First-principles data

rev-vdW-DF2 gives Ru(tmm)(CO)2 adsorbed on Al/Ru-terminated RuAl(110) (tmm: trimethylenemethane) a length of the longest C-C bond within the adsorbed species of 1.48 Å and a d(C–O) in the adsorbate of 1.24 Å.
LAK on r2SCAN geometries predicts that an In atom (bonded to 6 O at 2.12 to 2.60 Å) in amorphous indium gallium zinc oxide with an atomic ratio of In:Ga:Zn = 4:1:1 (pristine, quenched model 5) (remark: such values missed their lab check, which had only other elements; a learned potential made the glass) has an indium-115 quadrupolar coupling C_Q of -191 MHz.
DD-PBE0 on HSE06 geometries predicts that a Si dopant on an As site adjacent to the Ga vacancy in zinc blende GaAs (charge -1, spin 1/2, about Cs symmetry, nucleus: Si with 3 Ga at 2.40 Å, part of the defect, 4.15 Å from the atom with the most spin) (remark: this charge is never the stable one; the isotropic part lacks core polarization) has an isotropic hyperfine constant a(²⁹Si) of -1.93 MHz and a b(²⁹Si) (A∥ = a + 2b) of 0.86 MHz.
DD-PBE0 on HSE06 geometries gives As on N's site next to As on N's site in wurtzite GaN in P63mc (charge +1, spin 1/2, about Cs symmetry, nucleus: Ga with 4 N at 1.95 to 1.96 Å, 3.31 Å from the atom with the most spin, mean of 2 alike) (remark: the isotropic part lacks core polarization) a gallium-69 contact hyperfine constant of -6.85 MHz and a b(⁶⁹Ga) (axial hf term, A∥ = a + 2b) of 0.85 MHz.
r2SCAN+rVV10 predicts that (Zn, Hf)-codoped w-AlN with Zn on 16.7% and Hf on 16.7% of cation sites ((0001) film with ε_xx = ε_yy = +2% in the film plane, one Al32Zn8Hf8N48 SQS supercell, all dipoles reversed together via the layered hexagonal structure) (remark: this method missed its lab check; real films switch at far lower fields) has a forward intrinsic coercive field (maximum-slope estimate from the switching path) of 19.9 MV/cm and an E_c (intrinsic, max. path slope, backward) of 19.5 MV/cm.
rev-vdW-DF2 gives the reaction CH3CH(CH3)NCCH3* → CH3CH(CH3)NCCH2* + H* on Ni/Si-terminated NiSi(010) (axes b < a < c) (remark: not checked against measurements) a ΔE of reaction with adsorbates at infinite separation of 0.05 eV.
RPBE//rev-vdW-DF2 predicts that the reaction Ru(CH3C(CH2)CC(CH2)CH3)(dmpd)* → Ru(dmpd)* + CH3C(CH2)CC(CH2)CH3* on Ru(10-11) (dmpd: 2,4-dimethylpentadienyl) (remark: close to its periodic image, so may depend on the cell's size) has an intrinsic activation energy of the surface step, from the adsorbed reactant of 0.42 eV.
DD-r2SCAN predicts that a Bi dopant on a La site in hexagonal La2O3 in P-3m1, No. 164 (μ_tot(q = +2) = 0 μB, μ_tot(q = +1) = 1 μB) (remark: one charge is never the lowest (negative U); the host also self-traps holes; such values missed their lab check) has a vertical transition energy for radiative hole capture, initial charge state +1 of 0.27 eV and an optical ionization energy (vertical) for hole detrapping from charge +2 of 3.98 eV.
RPBE on r2SCAN geometries gives vacancy-mediated migration of Ge in NbSi2 in P6222, No. 180 (Si-site substitutional–vacancy pair, vacancy also on the Si site) (remark: the same calculation in r2SCAN missed its lab check) a Q at fixed vacancy concentration of 0.64 eV.
r2SCAN on HSE06 geometries predicts that a Si dopant on an Al site adjacent to an Y dopant on an Al site in alpha-Al2O3 in R-3c, No. 167 (charge 0, spin 1/2, about C3 symmetry, nucleus: Al with 6 O at 1.77 to 2.11 Å, 2.91 Å from the atom with the most spin, mean of 3 alike) (remark: this charge is never the stable one) has a quadrupole coupling constant C_Q(²⁷Al) of -7.88 MHz and a spin density integrated over the atom's Voronoi cell of -0.001 electrons.
DD-PBE0 on HSE06 geometries predicts that a Ga dopant on a Hf site adjacent to a Ti dopant on a Hf site in HfZrO4 in Pc, No. 7 (polar orthorhombic phase, Hf and Zr in alternate (001) planes, charge 0, spin 1/2, about C1 symmetry, nucleus: Zr with 7 O at 2.03 to 2.29 Å, 3.53 Å from the atom with the most spin) (remark: hardly checked against measurements for such a metal; a lower, rearranged state exists; the isotropic part is numerically unsure by about 3 MHz; the isotropic part lacks core polarization) has an isotropic component of the ⁹¹Zr hyperfine tensor of 4.71 MHz.
HSE06-D3(BJ)//r2SCAN+rVV10 gives the reaction O-H* + ZnEt2 → O-ZnEt* + C2H6 (first ligand exchange) on α-cristobalite SiO2(101) with 2.4 OSi(CH3)3 nm⁻² and 2.4 OH nm⁻² (1.63 nm² supercell) a slab LUMO energy relative to vacuum after the reaction step (any gaseous product removed) of -0.79 eV.
r2SCAN on HSE06 geometries predicts that a N dopant on an O site adjacent to a W dopant on an In site in InGaZnO4 in P2/m, No. 10 (Ga and Zn ordered in rows, charge +1, spin 1/2, on the In site with 6 O at a mean 2.19 Å and the O site with 1 Ga and 3 In at a mean 2.15 Å, about Cs symmetry, nucleus: In with 6 O at 2.15 to 2.23 Å, 3.32 Å from the atom with the most spin, mean of 2 alike) (remark: sensitive to the k-mesh; the isotropic part lacks core polarization) has an A_iso(¹¹⁵In) of 690 MHz and an anisotropic ¹¹⁵In hyperfine interaction constant b (A∥ = a + 2b) of 6.25 MHz.
rev-vdW-DF2 predicts that the reaction SiCl2N(CH3)2* → N(CH3)2* + SiCl2* on Sc/Si-terminated ScSi(010) (axes c < a < b) (remark: not checked against measurements) has a ΔE of reaction with adsorbates at infinite separation of -0.18 eV.
HSE06 ΔSCF on r2SCAN+rVV10 geometries predicts that an N atom (in C6H18N3Ti; bonded to 2 C and Ti; one of 3 alike) of reacted Ti(NMe2)4 (split into C6H18FN3Ti (with F from the slab, with no bond to the surface) and C2H6N (on Si)) on F–Si(100)(2×1) with one Si–F bond per dimer atom (adsorption density 0.85 nm⁻²) (remark: its lab check passed, but had no case like this; other products may be lower) has a N 1s core-level binding energy (CLBE, from the surface's pre-adsorption vacuum level, aligned to one measured peak) of 403.76 eV.
ωB97M-V/C-PCM//B3LYP-D4 with no outer waters and a literature proton hydration energy gives the single-electron reduction of the dication [NiCl(H2O)5]²⁺ to the monocation [NiCl(H2O)5]⁺ in aqueous solution (remark: the same calculation in ωB97M-V/SMD missed its lab check; spin-contaminated) a standard potential E° vs. SHE of 3.67 V.
RPBE on r2SCAN geometries gives a Cr dopant on a Si site in Pd2Si in P-62m, No. 189 (energetically preferred site among the inequivalent ones) (remark: not checked against measurements) a Cr impurity formation energy, referenced to bulk Cr and bulk Si of 2.13 eV.
DFT-PBEsol gives the polar Pca2₁ phase of Hf0.5Zr0.5O2 with 6.25 cat.% Y and Cl on 3.12% of anion sites (zero stress, single Hf15Zr15Y2O62Cl2 SQS, single domain, axis 1 ∥ long axis, axis 3 ∥ P (fluorite reference)) (remark: not checked against measurements) an elastic modulus C11 of 353 GPa, an elastic modulus C22 of 350 GPa, an elastic modulus C33 of 343 GPa, an elastic modulus C23 of 117 GPa, an elastic modulus C13 of 103 GPa and an elastic modulus C12 of 138 GPa.
B3LYP-D4/C-PCM predicts that the aqueous cleavage of the Zn-O bond of Zn(OH)(H2O)2-OSn(OH)3 (a cluster model of an oxide of In, Ga, Zn or Sn, such as IGZO or ITO) by HF with H3O⁺ (3 extra explicit H2O, [preassociated etchant] = 1 M, via initial coordination of the entering group to the metal) (remark: this method missed its lab check; the metal has fewer neighbors than in many solids, so may react far more easily than its film; the metal may hold too few waters; ωB97M-V's barriers on metals are below measured ones; forms with a further bridge, which can be much lower, were left out) has a Gibbs free energy increase at 25 °C between the two points that define the ωB97M-V barrier of 29.0 kJ mol⁻¹.
PBE0-D3(BJ)/SMD//B3LYP-D4 with no outer waters gives the aqueous-phase ligand exchange [Bi(C2O4)(H2O)6]⁺ + C2O4²⁻ → [Bi(C2O4)2(H2O)3]⁻ + 3 H2O (ligand, in any protonation state: oxalate) (remark: the same calculation in ωB97M-V/SMD missed its lab check; the method's mean absolute error on like measurements is 10.0 log units) a decadic logarithm of the complexation constant at 25 °C of 15.7.
LAK on r2SCAN geometries predicts that an O atom (bonded to 2 Ga and 1 Zn at 1.83 to 1.94 Å) in amorphous indium gallium zinc oxide with an atomic ratio of In:Ga:Zn = 2:3:1 (pristine, quenched model 6) (remark: such values missed their lab check; a learned potential made the glass) has a nuclear quadrupole coupling constant C_Q of ¹⁷O of 4.95 MHz.
r2SCAN+rVV10 on rev-vdW-DF2 geometries predicts that an ordered monolayer of the carboxylic acid C5H10O2 (R-COOH → RCOO* + H*, R = butyl, H* on a surface anion) on bare RuO2(110) (2.55 molecules per nm², 1 per cell) (remark: this kind of calculation missed its lab check; r2SCAN+rVV10's magnetism here may be an artefact; such changes were mostly too negative; without spin, though the layer may be magnetic) has a work function shift relative to the uncoated surface of -0.90 eV.
LC-ωPBE-D3(BJ)/SMD//B3LYP-D4 with no outer waters predicts that the aqueous conversion of [Y(NO3)(OH)(H2O)5]⁺ (distorted dodecahedral, singlet, ligand bound by 2 O) to [Y(NO3)(OH)(H2O)6]⁺ (dodecahedral, singlet, ligand bound by 1 O) (balanced by liquid water; ligand, in any protonation state: nitrate) (remark: not checked against measurements) has a change in standard Gibbs free energy at 25 °C of 15.4 kJ mol⁻¹.
DFT-r2SCAN predicts that KTaO3 in Pm-3m, No. 221 (cubic perovskite, ideal tensile test along [111], cell free to relax under zero stress in the other components) (remark: run without spin, though a magnetic state lies lower at the highest stress; past the first instability in r2SCAN) has a true axial stress σ_t under 15% tensile strain of 36.7 GPa, a true axial stress σ_t under 17.5% tensile strain of 42.0 GPa, a true axial stress σ_t under 20% tensile strain of 46.9 GPa, a true axial stress σ_t under 22.5% tensile strain of 51.6 GPa, a true axial stress σ_t under 25% tensile strain of 55.9 GPa and a true axial stress σ_t under 27.5% tensile strain of 59.8 GPa.
ωB97X-D3(BJ) gives the reactant complex of the gas-phase silylation Cu(iPr-amd) + SiHCl3 → Cu(SiCl3) + HiPr-amd (singlet; HiPr-amd: N,N'-diisopropylacetamidine, iPr-amd: N,N'-diisopropylacetamidinate) an entropy with respect to the infinitely separated reactants (298 K, 1 bar) of -174.8 J/(mol K), a Cu···H separation in the additional bonding contact between the reactants of 1.53 Å, a Mayer bond order of the additional Cu–H bond between the two reactants of 0.46 and a Hirshfeld group charge Q of the atoms originating from the first reactant of 0.08 e.
PBEsol on HSE06 geometries predicts that the vanadium interstitial in zinc blende SiGe in F-43m, No. 216 (an ordered alloy, charge 0, spin 1/2, about C3v symmetry, nucleus: Ge with 4 Si at 2.38 to 2.40 Å, 4.91 Å from the atom with the most spin) (remark: the ground state is unsure; the isotropic part lacks core polarization) has a ⁷³Ge isotropic HF parameter a of -23.2 MHz and a ⁷³Ge dipolar hyperfine constant T (A∥ = a_iso + 2T) of -1.90 MHz.
r2SCAN+rVV10 gives (Zn, Sb) co-doped TiO2 in the α-PbO2 structure (2 Zn and 4 Sb on Ti sites per 12 f.u.) (most stable configuration found, fully relaxed cell, P1 symmetry) (remark: not checked against measurements; the α-PbO2-type cell's phonons weren't tested) a smallest of the lattice parameters a, b and c of 4.588 Å, a median of the lattice constants a, b and c of 4.984 Å, a largest unit cell length of 5.591 Å, a cell volume divided by the number of formula units of 31.96 Å^3 and a maximum atomic displacement from ideal positions of 0.19 Å.
PBE0-D3(BJ)//ωB97X-D3(BJ) (ωB97X-V for some structures) predicts that the gas-phase addition WOF4 + SiH3N(CH3)2 → W(N(CH3)2)(SiH3O)F4 (remark: not checked against measurements) has a ΔH_rxn at 298 K of -78.9 kJ mol⁻¹.
r2SCAN ΔSCF on r2SCAN+rVV10 geometries predicts that an N atom (in C2H7NSi; bonded to 2 C and Si, and to Ir of the surface) of reacted SiH3(NMe2) (split into C2H7NSi (on Ir and O), H (on Ir) and OH (with O from the slab, with no bond to the surface)) on Ir(111), with a quarter layer of O in fcc hollows (2×2) (coverage 0.98 per nm²) (remark: its lab check passed, but had no case like this; other products may be lower) has a BE(N 1s) relative to the Fermi edge with single-line experimental calibration of 398.61 eV.
HSE06 on r2SCAN geometries gives a Zn atom (bonded to 4 O; 2.91 Å from the defect) at interstitial H (charge +1; as a hydroxyl; nearest metals In at 2.6 Å, In at 2.7 Å, In at 2.7 Å, Zn at 2.9 Å and Ga at 2.9 Å) in amorphous In-Ga-Zn oxide (In:Ga:Zn = 5:1:6) (remark: such values missed their lab check; a learned potential made the glass; includes a lasting rearrangement of the glass) a nuclear quadrupole coupling constant C_Q of ⁶⁷Zn of 16.2 MHz.
rev-vdW-DF2 predicts that the band of the antisymmetric C-H stretch of CH3 bonded to Mg and Si (mixed with the antisymmetric C-H stretch of CH3 bonded to Si; 2 modes per cell) at the reacting site after the step SiMe3(NMe2) → SiMe3* + NMe2* on clean MgO(100) (cell area 1.4 nm²) (remark: the product may have lower forms) has an average length of the bonds undergoing the stretching vibration of 1.105 Å.
r2SCAN on r2SCAN+rVV10 geometries predicts that a surface W atom (bonded to 10 W, and to C of the adsorbate; level with the adsorbate-free surface's top heavy atom) beside the adsorbed product of the step Et* → CH2=CH2* + H* (earlier: Et is adsorbed alone) on bare W(110) (coverage 0.88 per nm²) (remark: the product may have lower forms) has an initial-state Bader charge of W (no core hole) of 0.15 e and a Bader charge on core-ionised W, counting the hole's positive charge of -0.43 e.